Simulation summary

PBEsol ΔSCF on r²SCAN+rVV10 geometries run on surface-hydroxylated (0001) α-Al2O3 (areal density of bridging OH = 15.3 nm⁻²), Ti atom (bonded to 4 O, and to O of the surface) of intact adsorbed Ti(OMe)4, surface concentration Γ = 0.73 nm⁻² (remark: its lab check passed, but had no case like this; its calibration, in a metal, may not carry over; less sure, as electrons probably drifted into a level that the hole pulls down; less sure for a transition metal in a compound) finished: BE(Ti 2p3/2) relative to E_vac of the surface prior to adsorption (single-line experimental calibration) = 461.69 eV
LAK on r²SCAN geometries run on amorphous Ga-Zn-O with Ga:Zn = 1:2, O atom (bonded to 3 Ga at 1.87 to 1.91 Å), pristine structure from quench run 3 (remark: such values missed their lab check; a learned potential made the glass) finished: ¹⁷O C_Q = 5.38 MHz
r²SCAN+rVV10 run on calcium and titanium co-doped AlN, hexagonal BN-like polymorph with planarity enforced, 8.33% and 8.33% of cation sites respectively, epitaxially strained to the (0001) plane of the wurtzite phase at +1% biaxial strain, single Al40Ca4Ti4N48 SQS (remark: the same calculation in HSE06 missed its lab check) finished: computed VBM–CBM gap (counting any defect levels) = 1.28 eV
TASK run on interstitial H near the interface of HfO2 on Ge(001), 7.0 Å into the Ge from interface 1, the upper (001) face of Ge against HfO2, bonded to 2 Ge at charge +1, bonded to 1 Ge at charge -1 (remark: one site in one model; shallow levels aren't counted) finished: energetically favored charge state with E_F at the VBM of germanium = 1 e, thermodynamically stable charge state for E_F at the Ge CBM = -1 e